[DFT (r2SCAN)] Sc₅Si₂Te₂ [#63]: volume = 22.5 Å3/atom
[r2SCAN+rVV10] BaCd [#63]: volume = 39.0 Å3/atom
[DFT (r2SCAN)] Y2BC2 [I4/mmm]: volume = 14.5 Å3/atom
[r2SCAN+U] ZnNiAs₂O₇ [#14]: volume = 12.1 Å3/atom
[DFT (r2SCAN)] Fe₈Ga [#148]: volume = 11.9 Å3/atom
[DFT (r2SCAN)] Ti₅CN₄ [#12]: volume = 9.6 Å3/atom
[DFT (r2SCAN)] Y₄AsSe₃ [#139]: volume = 24.1 Å3/atom
[hybrid DFT (HSE06)] Sn₂Te₃ [#62]: volume = 33.7 Å3/atom
[hybrid DFT (HSE06)] Ba₅OS₄ [#79]: volume = 30.8 Å3/atom
[DFT (r2SCAN)] Y₂Cu₂Sn [#65]: volume = 21.2 Å3/atom
[DFT (r2SCAN)] RbAgPS₃ [#2]: volume = 26.8 Å3/atom
[DFT (r2SCAN)] ordered Mg₀.₄Cd₀.₆Se [#36]: volume = 27.8 Å3/atom
[DFT (r2SCAN)] NdMn₆Ge₆ [#191]: volume = 14.9 Å3/atom
[DFT (r2SCAN)] Rh₄Zn₃Ge [#123]: volume = 13.3 Å3/atom
[DFT (r2SCAN)] ScPdGa [Pnma]: volume = 17.2 Å3/atom
[r2SCAN+rVV10] ScInTe₃ [#36]: volume = 33.1 Å3/atom